crystal; symmetry; functional; remark; result
YScGa3; Cmcm; r²SCAN; -; "Vzz at the Y nucleus -1.99 ×10²¹ V/m²; Y-site field-gradient asymmetry parameter 0.51; Vzz at the Sc nucleus -1.27 ×10²¹ V/m²; Sc-site field-gradient asymmetry parameter 0.12; magnitude of the Sc quadrupole coupling constant 6.78 MHz; highest Sc NQR frequency 1.45 MHz"
C4H5ON2I; P-1; r2SCAN+rVV10; -; "mean net atomic charge of C from Bader analysis 0.36 e; mean net atomic charge of H from Bader analysis 0.22 e; mean net atomic charge of O from Bader analysis -0.81 e; mean net atomic charge of N from Bader analysis -0.97 e; mean net atomic charge of I from Bader analysis 0.21 e"
monoclinic potassium cerium mercury sulfide (K₃Ce₂HgS₆); C2/m; r2SCAN+rVV10; -; "average QTAIM atomic volume of K 21.1 Å3; average QTAIM atomic volume of Ce 19.4 Å3; average QTAIM atomic volume of Hg 23.1 Å3; average QTAIM atomic volume of S 32.5 Å3"
monoclinic Cu₃(SeO₃)₂Cl₂; C2/m; r2SCAN+U+rVV10; -; "number of 3d electrons per copper atom in filled states 9.2; barycentre of the filled part of the Cu 3d band referenced to the valence band edge Ev -3.30 eV; number of 4p electrons per selenium atom in filled states 2.1; barycentre of the filled part of the Se 4p band referenced to the valence band edge Ev -5.13 eV; number of 3p electrons per chlorine atom in filled states 5.6; barycentre of the filled part of the Cl 3p band referenced to the valence band edge Ev -1.33 eV"
ScHf3Rh4; Pmmm; r²SCAN; -; "PDOS(EF) of scandium 3d orbitals per eV per atom of Sc 0.48; PDOS(EF) of hafnium 5d orbitals per eV per atom of Hf 0.70; PDOS(EF) of rhodium 4d orbitals per eV per atom of Rh 0.53"
monoclinic strontium tin selenide (Sr₂SnSe₄); P2₁/c; r2SCAN+rVV10 shifted to the HSE06 gap; -; "calculated absorption threshold measured from the band-gap energy 0.23 eV; lowest photon energy with direct absorption coefficient α_dir ≥ 10 μm⁻¹ 2.61 eV; linear absorption coefficient (direct transitions, 589 nm) 0.73 per μm; ideal solar cell efficiency for a 0.5 μm thick absorber with direct absorption only 19.1 %"
FeSbO4; Cmmm; r2SCAN+U; -; "number of 2p electrons per oxygen atom in filled states 5.1; barycentre of the filled part of the O 2p band referenced to the valence band edge Ev -2.77 eV"
cubic potassium hexafluorohafnate (K₂HfF₆); Fm-3m; r²SCAN; -; "minimum Hf–F interatomic distance 1.99 Å; minimum K–F interatomic distance 3.01 Å"
GeV3O9; Cc; r2SCAN+U; -; "band-gap shift per unit pressure -46.8 meV/GPa; calculated bandgap volume deformation potential αV 2.29 eV; calculated volume deformation potential of the minimum direct band gap 1.80 eV; d ln μ/d ln V of the magnetic moment μ -0.07; hydrostatic bulk modulus 49.0 GPa"
Sc5Ni2Ga5; C2/m; r²SCAN; -; formation energy per atom -0.65 eV per atom
triclinic C₂₈H₃₄CdN₆O₁₀; P-1; r2SCAN+rVV10; -; "B/G ratio 2.81; longitudinal speed of sound 4.10 km/s; shear wave velocity 2.01 km/s; mean sound speed 2.26 km/s; Debye characteristic temperature 323 K; theoretical minimum κL 1.0 W/m·K"
tetragonal Sr₂Ca₄As₃F₂; I4/mmm; r²SCAN; -; cell volume per atom 23.8 Å³/atom
monoclinic rubidium potassium rhodium oxide (Rb₂K₂RhO₄); C2/m; r²SCAN; -; energy offset ΔE to the next same-spin valence band 0.18 eV
orthorhombic manganese protactinium tantalum oxide (Mn₂PaTaO₈); Imm2; r2SCAN+U; -; "a-axis electron effective mass 0.68 m_0; effective electron mass in the b direction 9.4 m_0"
La2Pd4Zn3Sn; P-4m2; r²SCAN; elastically unstable; "11 component of the elastic stiffness tensor in Voigt notation 121 GPa; 12 component of the elastic stiffness tensor in Voigt notation 65.3 GPa; 13 component of the elastic stiffness tensor in Voigt notation 98.7 GPa; 33 component of the elastic stiffness tensor in Voigt notation 126 GPa; 44 component of the elastic stiffness tensor in Voigt notation 14.4 GPa; 66 component of the elastic stiffness tensor in Voigt notation -2.3 GPa"
tetragonal cesium potassium tantalum telluride (Cs₂KTaTe₄); I-42m; r2SCAN+rVV10; -; "mean net atomic charge of Cs from Bader analysis 0.77 e; mean net atomic charge of K from Bader analysis 0.81 e; mean net atomic charge of Ta from Bader analysis 1.48 e; mean net atomic charge of Te from Bader analysis -0.96 e"
orthorhombic SrMg₅Al₂ intermetallic; Immm; r²SCAN; metallic, and in good metals electrons carry most of the heat; "B/G ratio 1.62; longitudinal speed of sound 5.72 km/s; shear wave velocity 3.33 km/s; mean sound speed 3.69 km/s; Debye characteristic temperature 375 K; theoretical minimum κL 0.80 W/m·K"
orthorhombic lithium barium neptunium selenide (LiBaNpSe₃); Cmcm; r2SCAN+rVV10 shifted to the HSE06 gap; -; "a-axis refractive index at 589 nm 2.77; refractive index along the b axis at 589 nm 2.55; RI at 589 nm (along c) 2.67"
hexagonal ruthenium boride (Ru₇B₃); P6₃mc; r²SCAN; -; "CIELAB lightness L* 85; a* (CIELAB colour) 2; color parameter b* 8; C* (CIELAB color) 8"
La2Rh4PdSn3; P-4m2; r²SCAN; -; "free-carrier plasma frequency 2.59 eV; √⟨v_F²⟩ 3.12 ×10⁵ m/s; figure of merit ρ0λ 25.9 ×10⁻¹⁶ Ω m²; minimum plasma frequency 1.82 eV; maximum plasma frequency 2.90 eV; product of bulk resistivity and mean free path (ρ0λ) along the optimal axis 20.7 ×10⁻¹⁶ Ω m²"
triclinic C₁₂H₂₄CdCl₆N₄O₂; P-1; r2SCAN+rVV10; -; "band-gap shift per unit pressure -16.5 meV/GPa; calculated bandgap volume deformation potential αV 0.30 eV; calculated volume deformation potential of the minimum direct band gap 0.08 eV; hydrostatic bulk modulus 18.0 GPa"
tetragonal ordered Cd₀.₂Zn₀.₈Se; I-4m2; r²SCAN; -; "mean net atomic charge of Cd from Bader analysis 0.80 e; mean net atomic charge of Zn from Bader analysis 0.84 e; mean net atomic charge of Se from Bader analysis -0.83 e"
monoclinic cesium magnesium hafnium telluride (Cs₂MgHf₂Te₆); C2/m; r2SCAN+rVV10; -; "formation energy relative to the convex hull 23 meV/atom; crystal binding energy relative to isolated atoms 4.00 eV per atom; calculated density 5.71 g/cm3; formation energy per atom including spin-orbit coupling -1.108 eV per atom"
hexagonal NiPtZn₃Sn₂ intermetallic; P6₃/mmc; r²SCAN; -; "average QTAIM atomic volume of Ni 13.9 Å3; average QTAIM atomic volume of Pt 23.4 Å3; average QTAIM atomic volume of Zn 13.8 Å3; average QTAIM atomic volume of Sn 20.2 Å3"
tetragonal La₄Si₂O₇S₃; I4₁/amd; r²SCAN; -; "hole effective mass in the ab plane 44 m_0; effective hole mass along the crystallographic c axis 15 m_0"
tetragonal cobalt indium tin telluride (CoInSn₂Te); P4/mmm; r2SCAN+rVV10; -; "optical absorption per unit volume of a small spherical particle in water between 400 and 700 nm 7.0 μm²/μm³; optical absorption per unit volume of a small spherical particle in water between 700 and 1350 nm 1.8 μm²/μm³"
Ba2Au6InSi; R-3m; r²SCAN; -; "minimum Au–Si interatomic distance 2.43 Å; minimum Au–In interatomic distance 2.73 Å; minimum Ba–Au interatomic distance 3.61 Å"
Mg4Pt2In3; C2/m; r²SCAN; -; "modulus of elasticity in shear 33.9 GPa; Young's modulus (Y) 87.7 GPa; Poisson coefficient 0.29; calculated density 7.66 g/cm3; hydrostatic bulk modulus 66.8 GPa; AU 1.3"
orthorhombic Mg₃PdZn₂ intermetallic; Cmmm; r²SCAN; -; "modulus of elasticity in shear 35.9 GPa; Young's modulus (Y) 92.2 GPa; Poisson coefficient 0.28; calculated density 5.15 g/cm3; hydrostatic bulk modulus 71.2 GPa; AU 3.6"
cubic zirconium zinc carbide (Zr₄Zn₂C); Fd-3m; r²SCAN; -; "modulus of elasticity in shear 58.2 GPa; Young's modulus (Y) 152 GPa; Poisson coefficient 0.31; calculated density 6.82 g/cm3; hydrostatic bulk modulus 130 GPa; AU 0.09"
Pd8Sn2S; Immm; r²SCAN; -; "CIELAB lightness L* 80; a* (CIELAB colour) 0.00; color parameter b* 6; C* (CIELAB color) 6"
Ce3PdIn11; P4/mmm; r²SCAN; -; formation energy per atom -0.55 eV per atom